Relaxed structures from a DFT study of Pd on Si's site at the Frank partial of interstitial type in Si (Fd-3m)

They can include metastable forms and reference structures, such as a clean host or a free molecule. Learned potentials proposed many of the starting structures, and made any amorphous part.

The defect in the dipole's cell (PdSi623, charge -1, net moment 1 μB), relaxed in r2SCAN:
624
Lattice="20.0514 -20.3168 -0.0005 20.2121 20.3168 -0.0013 0 0 15.3992" pbc="T T T"
Si 25.355 -12.394 0.022
Si 18.643 -9.754 0.024
Si 14.11 -9.154 0.014
Si 20.892 -9.011 0.041
Si 14.133 -6.762 0.049
Si 30.054 3.978 0.009
Si 30.039 6.454 0.018
Si 25.575 6.766 0.044
Si 18.803 9.023 0.038
Si 25.595 9.16 0.006
Si 21.054 9.768 0.018
Si 14.334 12.406 0.017
Si 25.371 -10.051 0.057
Si 27.656 -9.522 0.098
Si 27.653 -7.14 0.109
Si 20.918 -6.66 0.078
Si 29.916 -6.555 0.115
Si 23.196 -5.976 0.094
Si 16.367 -5.89 0.07
Si 29.937 -4.159 0.143
Si 23.24 -3.602 0.13
Si 16.383 -3.511 0.118
Si 25.523 -2.896 0.147
Si 11.802 -2.806 0.124
Si 18.661 -2.735 0.125
Si 21.044 2.747 0.124
Si 27.912 2.771 0.113
Si 23.325 3.52 0.113
Si 16.455 3.608 0.137
Si 23.339 5.9 0.066
Si 16.499 5.984 0.097
Si 9.776 6.561 0.13
Si 18.779 6.671 0.076
Si 12.041 7.145 0.116
Si 12.038 9.527 0.096
Si 14.323 10.061 0.055
Si 25.504 -0.48 0.244
Si 18.714 -0.363 0.188
Si 20.99 0.375 0.183
Si 14.168 2.899 0.166
Si 9.757 4.165 0.177
Si 27.77 0.279 0.337
Si 14.177 0.479 0.28
Si 11.917 -0.291 0.428
Pd 31.076 1.522 1.237
Si 8.297 -1.342 1.477
Si 6.009 -1.14 1.603
Si 35.763 -1.883 1.744
Si 33.635 -1.028 1.659
Si 5.945 1.121 1.66
Si 33.358 1.264 1.704
Si 3.833 1.953 1.744
Si 37.784 1.986 1.736
Si 22.081 18.347 1.736
Si 19.722 -19.145 1.754
Si 17.556 -15.988 1.847
Si 6.396 -4.778 1.843
Si 8.511 -3.638 1.845
Si 22.132 16.004 1.837
Si 19.934 19.161 1.753
Si 24.114 -16.065 1.874
Si 19.752 -15.199 1.862
Si 26.44 -13.254 1.946
Si 13.103 -13.131 1.898
Si 19.751 -12.866 1.905
Si 15.283 -12.19 1.905
Si 21.988 -12.14 1.923
Si 15.278 -9.84 1.937
Si 10.807 -9.571 1.901
Si 10.866 -7.194 1.893
Si 33.316 -4.727 1.895
Si 35.598 -4.2 1.869
Si 6.36 4.737 1.901
Si 33.389 4.881 1.878
Si 28.846 7.182 1.899
Si 22.205 9.026 1.946
Si 28.905 9.566 1.893
Si 24.436 9.876 1.926
Si 17.706 12.161 1.917
Si 24.444 12.236 1.889
Si 19.943 12.885 1.897
Si 26.629 13.21 1.87
Si 13.248 13.264 1.943
Si 19.934 15.218 1.854
Si 28.739 -10.441 2.026
Si 22.012 -9.803 1.962
Si 24.29 -9.174 1.983
Si 17.506 -9 1.953
Si 30.997 -7.49 2.027
Si 24.318 -6.807 2.015
Si 17.521 -6.641 1.992
Si 26.603 -6.181 2.035
Si 12.978 -6.019 1.976
Si 19.782 -5.875 2.007
Si 12.972 -3.586 2.038
Si 19.815 -3.513 2.046
Si 24.483 2.733 2.043
Si 19.89 3.529 2.044
Si 26.747 3.583 2.025
Si 31.359 3.709 1.998
Si 19.922 5.893 2.004
Si 26.731 6.017 1.969
Si 13.109 6.211 2.044
Si 22.187 6.663 1.985
Si 15.39 6.83 2.018
Si 8.693 7.496 2.04
Si 15.412 9.194 1.982
Si 17.688 9.824 1.959
Si 10.954 10.447 2.024
Si 26.654 -3.763 2.06
Si 28.943 -3.099 2.094
Si 22.102 -2.788 2.059
Si 15.23 -2.727 2.051
Si 22.133 -0.413 2.115
Si 17.574 0.426 2.12
Si 17.601 2.802 2.064
Si 10.792 3.157 2.137
Si 13.071 3.804 2.082
Si 15.308 -0.333 2.177
Si 24.401 0.339 2.156
Si 28.907 -0.615 2.308
Si 10.875 0.72 2.428
Si 30.966 0.232 3.215
Si 8.823 -0.07 3.338
Si 34.607 1.966 3.543
Si 5.033 -1.934 3.55
Si 32.498 -1.559 3.603
Si 36.766 1.183 3.641
Si 7.146 1.593 3.58
Si 20.742 -18.343 3.683
Si 2.877 -1.163 3.651
Si 36.825 -1.13 3.656
Si 2.83 1.151 3.667
Si 18.912 18.361 3.676
Si 20.828 -16 3.782
Si 23.045 -15.264 3.802
Si 16.491 -15.208 3.79
Si 16.435 -12.887 3.826
Si 23.076 -12.949 3.845
Si 18.648 -12.087 3.837
Si 11.953 -10.208 3.834
Si 9.714 -6.542 3.808
Si 5.189 -4.225 3.759
Si 9.736 -4.152 3.793
Si 32.236 -3.855 3.814
Si 7.443 3.878 3.822
Si 29.99 4.2 3.834
Si 34.542 4.255 3.796
Si 29.991 6.583 3.829
Si 32.118 7.75 3.82
Si 27.754 10.23 3.819
Si 21.058 12.11 3.825
Si 27.802 12.597 3.798
Si 23.274 12.912 3.81
Si 16.612 12.974 3.834
Si 23.231 15.235 3.768
Si 16.633 15.292 3.786
Si 18.855 16.017 3.773
Si 25.356 -12.392 3.871
Si 25.373 -10.048 3.906
Si 18.651 -9.746 3.875
Si 27.657 -9.517 3.946
Si 14.112 -9.143 3.865
Si 20.9 -9.003 3.891
Si 14.134 -6.754 3.9
Si 20.926 -6.652 3.927
Si 23.206 -5.966 3.943
Si 16.368 -5.887 3.921
Si 23.338 5.902 3.913
Si 16.499 5.983 3.946
Si 18.779 6.671 3.925
Si 25.573 6.769 3.889
Si 18.804 9.023 3.886
Si 25.595 9.162 3.853
Si 12.038 9.528 3.946
Si 21.055 9.768 3.867
Si 14.323 10.059 3.905
Si 14.336 12.403 3.865
Si 27.654 -7.134 3.957
Si 29.915 -6.547 3.962
Si 29.928 -4.146 3.996
Si 23.253 -3.591 3.977
Si 16.384 -3.508 3.969
Si 25.544 -2.884 3.997
Si 11.802 -2.806 3.973
Si 18.662 -2.733 3.975
Si 18.715 -0.362 4.037
Si 20.991 0.376 4.031
Si 21.044 2.748 3.971
Si 27.927 2.826 3.962
Si 14.168 2.899 4.016
Si 23.324 3.522 3.958
Si 16.455 3.608 3.986
Si 9.756 4.164 4.027
Si 9.776 6.561 3.98
Si 12.041 7.145 3.966
Si 25.562 -0.467 4.094
Si 14.175 0.479 4.13
Si 27.838 0.309 4.212
Si 11.915 -0.291 4.278
Si 8.297 -1.341 5.327
Si 31.438 1.408 5.283
Si 6.009 -1.142 5.453
Si 33.737 -1.086 5.514
Si 5.943 1.12 5.51
Si 33.712 1.178 5.485
Si 19.723 -19.144 5.602
Si 35.839 -1.935 5.587
Si 3.832 1.953 5.594
Si 37.786 1.988 5.58
Si 22.078 18.347 5.584
Si 19.929 19.16 5.599
Si 24.115 -16.064 5.724
Si 17.57 -15.987 5.707
Si 19.763 -15.2 5.717
Si 13.08 -13.18 5.739
Si 10.863 -7.185 5.747
Si 6.396 -4.779 5.693
Si 33.329 -4.72 5.738
Si 35.625 -4.236 5.717
Si 8.511 -3.638 5.695
Si 31.21 3.681 5.731
Si 33.318 4.815 5.713
Si 24.445 12.235 5.738
Si 19.945 12.884 5.746
Si 26.63 13.209 5.72
Si 19.936 15.216 5.702
Si 22.133 16.003 5.687
Si 26.44 -13.253 5.795
Si 19.754 -12.867 5.757
Si 15.263 -12.211 5.752
Si 21.989 -12.142 5.775
Si 15.269 -9.855 5.786
Si 22.01 -9.806 5.813
Si 10.804 -9.558 5.757
Si 24.286 -9.181 5.833
Si 17.5 -9.007 5.803
Si 17.519 -6.646 5.841
Si 12.977 -6.015 5.828
Si 6.36 4.737 5.751
Si 26.727 6.035 5.822
Si 22.187 6.663 5.834
Si 28.833 7.219 5.761
Si 22.205 9.026 5.795
Si 15.413 9.193 5.831
Si 28.895 9.591 5.753
Si 17.688 9.825 5.807
Si 24.437 9.876 5.776
Si 17.706 12.163 5.762
Si 13.251 13.268 5.786
Si 28.74 -10.438 5.875
Si 30.999 -7.485 5.874
Si 24.309 -6.817 5.865
Si 26.589 -6.201 5.887
Si 19.782 -5.876 5.855
Si 26.627 -3.794 5.917
Si 12.971 -3.583 5.889
Si 19.817 -3.513 5.894
Si 22.106 -2.787 5.905
Si 15.229 -2.726 5.901
Si 24.482 2.741 5.888
Si 17.601 2.802 5.913
Si 19.89 3.53 5.892
Si 26.741 3.602 5.874
Si 13.071 3.803 5.931
Si 19.923 5.894 5.853
Si 13.109 6.21 5.894
Si 15.391 6.83 5.868
Si 8.693 7.498 5.889
Si 10.955 10.45 5.872
Si 28.903 -3.147 5.961
Si 22.142 -0.411 5.955
Si 15.307 -0.333 6.027
Si 24.416 0.346 5.994
Si 17.573 0.426 5.969
Si 10.791 3.157 5.987
Si 28.828 -0.708 6.227
Si 10.872 0.719 6.279
Si 30.877 0.089 7.111
Si 8.818 -0.07 7.191
Si 5.033 -1.938 7.4
Si 32.538 -1.576 7.429
Si 7.138 1.592 7.434
Si 34.667 1.96 7.438
Si 20.741 -18.345 7.536
Si 2.877 -1.165 7.499
Si 36.838 -1.136 7.515
Si 2.829 1.15 7.518
Si 36.812 1.179 7.512
Si 18.923 18.357 7.533
Si 20.832 -16.002 7.637
Si 16.469 -15.214 7.632
Si 5.193 -4.23 7.612
Si 9.735 -4.149 7.646
Si 34.513 4.249 7.628
Si 23.233 15.234 7.618
Si 16.643 15.277 7.645
Si 18.861 16.013 7.625
Si 23.049 -15.265 7.654
Si 23.077 -12.951 7.696
Si 16.427 -12.893 7.672
Si 25.356 -12.394 7.721
Si 18.641 -12.092 7.685
Si 11.952 -10.219 7.681
Si 18.645 -9.751 7.724
Si 14.109 -9.149 7.713
Si 20.895 -9.007 7.741
Si 14.133 -6.758 7.749
Si 9.713 -6.537 7.663
Si 32.248 -3.865 7.659
Si 7.442 3.877 7.672
Si 29.958 4.174 7.659
Si 29.986 6.56 7.671
Si 25.569 6.774 7.744
Si 32.112 7.735 7.663
Si 18.805 9.024 7.735
Si 25.592 9.167 7.707
Si 21.057 9.767 7.717
Si 27.747 10.242 7.68
Si 21.06 12.109 7.676
Si 14.337 12.405 7.712
Si 27.799 12.606 7.655
Si 23.276 12.911 7.661
Si 16.617 12.963 7.688
Si 25.372 -10.05 7.756
Si 27.657 -9.521 7.797
Si 27.654 -7.139 7.808
Si 20.921 -6.657 7.777
Si 29.918 -6.555 7.815
Si 23.2 -5.972 7.793
Si 16.367 -5.889 7.769
Si 23.243 -3.596 7.829
Si 16.384 -3.51 7.817
Si 11.801 -2.805 7.825
Si 18.661 -2.734 7.822
Si 21.043 2.749 7.82
Si 27.898 2.816 7.811
Si 23.322 3.523 7.808
Si 16.456 3.607 7.836
Si 23.336 5.904 7.764
Si 16.5 5.983 7.796
Si 9.775 6.561 7.829
Si 18.78 6.672 7.775
Si 12.04 7.144 7.814
Si 12.038 9.527 7.793
Si 14.323 10.06 7.753
Si 29.936 -4.159 7.852
Si 25.529 -2.891 7.85
Si 18.716 -0.363 7.882
Si 20.993 0.377 7.874
Si 14.168 2.899 7.866
Si 9.755 4.163 7.877
Si 25.523 -0.47 7.955
Si 14.175 0.48 7.979
Si 11.915 -0.291 8.128
Si 27.783 0.298 8.079
Si 31.387 1.357 9.115
Si 8.292 -1.342 9.179
Si 6.004 -1.141 9.305
Si 33.668 1.155 9.32
Si 35.838 -1.94 9.439
Si 33.729 -1.107 9.368
Si 5.932 1.12 9.365
Si 22.085 18.345 9.436
Si 19.737 -19.146 9.466
Si 8.509 -3.638 9.549
Si 3.818 1.95 9.453
Si 37.804 1.986 9.453
Si 31.188 3.642 9.549
Si 22.136 16.002 9.537
Si 19.938 19.159 9.455
Si 24.115 -16.068 9.576
Si 17.558 -15.988 9.55
Si 19.753 -15.202 9.564
Si 26.439 -13.256 9.645
Si 13.07 -13.198 9.582
Si 19.749 -12.87 9.606
Si 15.254 -12.221 9.599
Si 21.985 -12.145 9.624
Si 15.264 -9.863 9.634
Si 10.804 -9.567 9.604
Si 10.864 -7.192 9.596
Si 6.396 -4.782 9.551
Si 33.328 -4.728 9.588
Si 35.624 -4.241 9.566
Si 6.359 4.735 9.601
Si 33.297 4.793 9.555
Si 28.835 7.203 9.606
Si 22.206 9.026 9.648
Si 28.896 9.578 9.603
Si 24.438 9.876 9.632
Si 17.71 12.156 9.616
Si 24.444 12.235 9.593
Si 19.946 12.882 9.597
Si 26.632 13.204 9.583
Si 13.251 13.262 9.636
Si 19.94 15.214 9.554
Si 28.739 -10.443 9.725
Si 22.006 -9.81 9.662
Si 24.282 -9.186 9.683
Si 17.494 -9.013 9.652
Si 31 -7.496 9.725
Si 24.303 -6.823 9.715
Si 17.514 -6.651 9.69
Si 26.583 -6.209 9.736
Si 12.976 -6.018 9.678
Si 19.776 -5.881 9.705
Si 12.972 -3.585 9.739
Si 19.81 -3.518 9.744
Si 24.47 2.737 9.741
Si 19.891 3.531 9.743
Si 26.728 3.593 9.728
Si 19.923 5.895 9.705
Si 26.724 6.027 9.672
Si 13.109 6.21 9.743
Si 22.189 6.663 9.688
Si 15.391 6.829 9.717
Si 8.692 7.494 9.739
Si 15.413 9.192 9.679
Si 17.69 9.82 9.658
Si 10.955 10.443 9.722
Si 26.619 -3.804 9.765
Si 28.896 -3.16 9.807
Si 22.096 -2.792 9.756
Si 15.23 -2.727 9.75
Si 22.121 -0.415 9.808
Si 17.574 0.426 9.816
Si 17.601 2.802 9.763
Si 10.792 3.157 9.837
Si 13.071 3.803 9.781
Si 15.308 -0.333 9.874
Si 24.384 0.341 9.851
Si 28.809 -0.724 10.072
Si 10.875 0.719 10.128
Si 8.822 -0.068 11.038
Si 30.857 0.074 10.964
Si 5.028 -1.933 11.254
Si 32.525 -1.584 11.284
Si 7.144 1.593 11.279
Si 34.62 1.943 11.284
Si 20.721 -18.346 11.411
Si 2.871 -1.163 11.357
Si 36.839 -1.137 11.364
Si 2.814 1.151 11.383
Si 36.778 1.177 11.361
Si 18.923 18.357 11.383
Si 20.825 -16.003 11.485
Si 23.043 -15.268 11.503
Si 16.457 -15.222 11.478
Si 23.073 -12.954 11.546
Si 16.42 -12.9 11.519
Si 18.634 -12.097 11.534
Si 11.951 -10.228 11.528
Si 9.715 -6.545 11.514
Si 5.187 -4.223 11.463
Si 9.737 -4.155 11.496
Si 32.242 -3.872 11.509
Si 7.443 3.878 11.522
Si 29.962 4.146 11.499
Si 34.5 4.236 11.469
Si 29.992 6.535 11.515
Si 32.11 7.725 11.509
Si 27.763 10.211 11.544
Si 21.057 12.11 11.528
Si 27.807 12.584 11.514
Si 23.273 12.913 11.513
Si 16.617 12.961 11.538
Si 23.229 15.236 11.472
Si 16.645 15.276 11.493
Si 18.861 16.013 11.473
Si 25.353 -12.398 11.571
Si 25.368 -10.055 11.606
Si 18.641 -9.756 11.573
Si 27.654 -9.526 11.646
Si 14.106 -9.154 11.563
Si 20.89 -9.013 11.59
Si 14.132 -6.762 11.599
Si 20.915 -6.662 11.626
Si 23.193 -5.979 11.643
Si 16.365 -5.892 11.62
Si 23.34 5.902 11.618
Si 16.499 5.984 11.646
Si 18.779 6.672 11.627
Si 25.578 6.767 11.601
Si 18.803 9.025 11.589
Si 25.597 9.159 11.561
Si 12.039 9.526 11.645
Si 21.055 9.768 11.569
Si 14.324 10.056 11.601
Si 14.339 12.398 11.56
Si 27.649 -7.146 11.658
Si 29.915 -6.567 11.662
Si 29.929 -4.175 11.696
Si 23.234 -3.604 11.677
Si 16.382 -3.512 11.668
Si 25.519 -2.904 11.699
Si 11.802 -2.807 11.674
Si 18.659 -2.736 11.674
Si 18.709 -0.364 11.734
Si 20.982 0.376 11.727
Si 21.041 2.748 11.673
Si 27.894 2.799 11.658
Si 14.169 2.899 11.715
Si 23.322 3.522 11.663
Si 16.456 3.608 11.686
Si 9.756 4.163 11.727
Si 9.776 6.56 11.68
Si 12.041 7.144 11.665
Si 25.501 -0.483 11.799
Si 14.178 0.479 11.829
Si 27.753 0.275 11.917
Si 11.917 -0.292 11.977
Si 8.298 -1.341 13.026
Si 31.333 1.288 12.986
Si 6.01 -1.14 13.153
Si 33.729 -1.111 13.218
Si 5.947 1.121 13.211
Si 33.623 1.15 13.183
Si 19.681 -19.144 13.332
Si 35.838 -1.939 13.287
Si 3.836 1.952 13.297
Si 37.728 1.981 13.329
Si 22.072 18.349 13.291
Si 19.921 19.16 13.313
Si 24.114 -16.065 13.425
Si 17.549 -15.992 13.397
Si 19.747 -15.207 13.412
Si 13.068 -13.207 13.429
Si 15.25 -12.225 13.448
Si 10.866 -7.199 13.447
Si 6.396 -4.778 13.395
Si 33.333 -4.739 13.428
Si 35.625 -4.24 13.412
Si 8.511 -3.637 13.396
Si 31.197 3.589 13.382
Si 33.291 4.782 13.4
Si 24.444 12.235 13.441
Si 19.942 12.885 13.449
Si 26.629 13.21 13.424
Si 19.932 15.218 13.408
Si 22.128 16.006 13.39
Si 26.44 -13.254 13.495
Si 19.743 -12.875 13.455
Si 21.979 -12.151 13.473
Si 15.263 -9.866 13.484
Si 22 -9.816 13.512
Si 10.806 -9.578 13.456
Si 24.275 -9.195 13.533
Si 17.493 -9.014 13.501
Si 17.514 -6.652 13.54
Si 12.977 -6.021 13.527
Si 6.359 4.737 13.451
Si 26.736 6.012 13.529
Si 22.187 6.662 13.537
Si 28.875 7.136 13.486
Si 22.205 9.025 13.497
Si 15.412 9.195 13.532
Si 28.916 9.534 13.474
Si 17.687 9.826 13.511
Si 24.436 9.875 13.479
Si 17.705 12.164 13.472
Si 13.253 13.254 13.482
Si 28.739 -10.441 13.576
Si 31 -7.493 13.576
Si 24.293 -6.835 13.564
Si 26.57 -6.226 13.586
Si 19.777 -5.882 13.556
Si 26.597 -3.83 13.613
Si 12.972 -3.587 13.589
Si 19.811 -3.518 13.594
Si 28.865 -3.198 13.643
Si 22.097 -2.792 13.608
Si 15.229 -2.728 13.6
Si 24.477 2.731 13.594
Si 17.601 2.802 13.614
Si 19.889 3.529 13.595
Si 26.742 3.581 13.583
Si 13.072 3.803 13.631
Si 19.922 5.893 13.554
Si 13.109 6.21 13.594
Si 15.39 6.831 13.568
Si 8.693 7.496 13.589
Si 10.954 10.445 13.573
Si 22.117 -0.415 13.657
Si 15.308 -0.334 13.726
Si 24.379 0.337 13.7
Si 17.574 0.426 13.67
Si 10.793 3.157 13.687
Si 28.775 -0.784 13.869
Si 10.877 0.719 13.978
Si 30.779 -0.061 14.801
Si 8.824 -0.07 14.888
Si 5.033 -1.934 15.1
Si 32.51 -1.616 15.108
Si 7.148 1.593 15.13
Si 20.742 -18.343 15.237
Si 2.878 -1.163 15.201
Si 36.809 -1.133 15.225
Si 2.83 1.151 15.218
Si 36.681 1.179 15.249
Si 34.489 1.947 15.19
Si 18.901 18.364 15.242
Si 20.826 -16.001 15.332
Si 16.461 -15.221 15.326
Si 5.189 -4.224 15.309
Si 9.737 -4.153 15.343
Si 32.255 -3.894 15.348
Si 34.5 4.248 15.316
Si 23.23 15.236 15.318
Si 18.85 16.019 15.328
Si 23.044 -15.265 15.352
Si 23.074 -12.951 15.395
Si 16.42 -12.897 15.369
Si 18.635 -12.096 15.383
Si 11.954 -10.234 15.38
Si 9.714 -6.542 15.359
Si 7.443 3.878 15.372
Si 32.122 7.713 15.367
Si 27.753 10.228 15.375
Si 21.057 12.11 15.377
Si 27.802 12.596 15.351
Si 23.273 12.913 15.36
Si 16.611 12.975 15.394
Si 16.629 15.294 15.354
